Relaxed structures from a DFT study of Hf on Y's site next to interstitial H in Y2O3 (Ia-3)

They can include metastable forms and reference structures, such as a clean host or a free molecule. Learned potentials proposed many of the starting structures, and made any amorphous part.

A periodic cell (HHfO96Y63), relaxed in r2SCAN:
161
Lattice="0 -10.6089 -10.6089 10.6089 0 10.6089 -10.6089 -10.6089 0" pbc="T T T"
O -1.6 -11.887 -9.457
O -4.145 -14.306 -9.333
O -6.572 -17.071 -9.019
Y -7.953 -18.577 -7.984
Y -2.653 -13.259 -7.958
Y -4.973 -15.909 -7.945
Y -0.336 -10.587 -7.943
O -6.594 -14.769 -6.861
O -4.039 -11.771 -6.909
O 1.288 -9.436 -6.912
O -6.448 -19.615 -6.595
O -4.134 -17.515 -6.581
O -8.943 -17.165 -6.589
O -1.155 -12.214 -6.581
O -3.704 -14.633 -6.453
O -1.593 -9.321 -6.453
Y -5.326 -13.256 -5.646
Y 0.073 -7.864 -5.584
Y -2.647 -16.256 -5.305
Y -2.641 -10.942 -5.311
Y 2.655 -10.271 -5.304
Y -8.058 -15.621 -5.229
Y -5.292 -18.565 -4.968
Y -0.001 -13.26 -4.956
O -6.807 -17.132 -4.176
O -3.689 -19.944 -4.143
O -1.611 -14.641 -4.139
O 1.617 -11.906 -4.149
O -3.722 -9.351 -4.143
H 1.194 -6.452 -4.101
O -1.15 -17.527 -4.027
O -6.575 -14.17 -3.954
O -4.144 -12.232 -4.033
O 1.143 -9.087 -4.045
O -1.29 -6.963 -4.038
O -4.008 -17.056 -3.682
O 1.271 -14.76 -3.691
O -1.282 -11.777 -3.692
O 4.015 -9.408 -3.705
O -9.292 -14.555 -3.512
Y 2.544 -7.845 -2.759
Y -2.649 -18.568 -2.653
Y -5.654 -15.904 -2.665
Y -0.347 -15.915 -2.651
Y -2.652 -13.261 -2.657
Y -4.965 -10.619 -2.676
Y 5.634 -10.595 -2.658
Y -0.287 -5.385 -2.715
Y 2.651 -13.261 -2.65
Hf -7.953 -13.246 -2.647
Y 0.342 -10.615 -2.647
Y -2.681 -7.964 -2.641
O -6.634 -11.845 -1.719
O -1.265 -20.076 -1.61
O 1.272 -17.085 -1.619
O -4.06 -14.752 -1.601
O 4.03 -11.765 -1.61
O -1.291 -9.464 -1.597
O 1.253 -6.452 -1.503
O -1.169 -14.304 -1.273
O -9.351 -12.324 -1.325
O 1.162 -12.222 -1.268
O -4.176 -9.031 -1.27
O 6.462 -8.997 -1.278
O 4.133 -6.853 -1.293
O -1.151 -3.703 -1.285
O -1.61 -17.191 -1.156
O -7.038 -14.562 -1.243
O 3.696 -14.638 -1.156
O -3.735 -11.893 -1.154
O 6.917 -11.883 -1.169
O 1.604 -9.314 -1.185
O -1.605 -6.587 -1.175
Y -5.311 -13.273 -0.361
Y -0.004 -18.571 -0.349
Y 5.307 -13.259 -0.345
Y -0.003 -7.967 -0.33
Y 2.652 -16.26 -0.005
Y -2.656 -15.571 0.003
Y -7.943 -10.974 -0.003
Y 2.648 -10.938 -0.011
Y -2.663 -10.273 0.005
Y 7.952 -10.266 0.004
Y 2.633 -5.644 0.013
Y -2.639 -4.965 -0.016
Y 0.002 -13.26 0.348
Y -5.299 -7.953 0.342
Y 5.296 -7.944 0.328
Y -0.001 -2.68 0.335
O -6.896 -9.355 1.127
O 1.158 -17.526 1.239
O 1.61 -14.639 1.168
O -6.463 -12.222 1.244
O -1.613 -11.888 1.162
O 3.696 -9.327 1.157
O -3.689 -6.577 1.157
O 6.91 -6.577 1.16
O 1.611 -4.028 1.176
O -4.158 -14.3 1.267
O 4.139 -12.222 1.276
O -1.164 -9.011 1.283
O 9.449 -8.999 1.273
O 1.158 -6.918 1.302
O -1.28 -14.754 1.601
O 1.275 -11.771 1.613
O -4.027 -9.446 1.612
O 6.577 -9.443 1.607
O 4.029 -6.46 1.609
O -1.267 -4.145 1.605
O 1.278 -1.149 1.574
Y 0.353 -15.92 2.638
Y -5.641 -10.609 2.647
Y 4.96 -10.608 2.643
Y -2.647 -13.267 2.659
Y 2.654 -13.277 2.669
Y -0.343 -10.611 2.654
Y -2.651 -7.953 2.651
Y 2.654 -7.956 2.657
Y 7.974 -7.958 2.67
Y 0.345 -5.307 2.664
Y 5.65 -5.308 2.654
Y 2.648 -2.649 2.656
O -4.022 -11.766 3.695
O 1.279 -9.459 3.706
O -1.268 -6.466 3.702
O 9.348 -6.445 3.707
O 4.027 -4.143 3.691
O -1.147 -12.217 4.044
O 4.145 -9.006 4.036
O 6.462 -6.914 4.031
O 1.16 -3.691 4.033
O 1.141 -14.314 4.08
O 3.688 -11.88 4.14
O -1.607 -9.336 4.149
O 6.906 -4.027 4.145
O 3.703 -1.277 4.132
O 1.61 -6.582 4.157
Y 0 -7.964 4.963
Y 5.307 -2.651 4.96
Y -2.648 -10.955 5.308
Y 2.676 -10.26 5.306
Y 7.945 -5.658 5.31
Y 2.649 -4.955 5.307
Y 0.011 -13.24 5.68
Y 5.301 -7.951 5.652
O 9.053 -4.041 6.441
O 3.677 -6.581 6.465
O 1.751 -11.913 6.567
O 1.151 -9.038 6.584
O 4.145 -3.694 6.576
O 6.475 -1.607 6.578
O -1.237 -11.766 6.916
O 4.028 -9.443 6.918
O 6.542 -6.465 6.917
Y 0.369 -10.614 7.975
Y 2.652 -7.956 7.957
Y 4.95 -5.302 7.957
Y 7.972 -2.669 7.962
O 6.581 -4.145 8.992
O 4.139 -6.918 9.329
O 1.608 -9.367 9.453
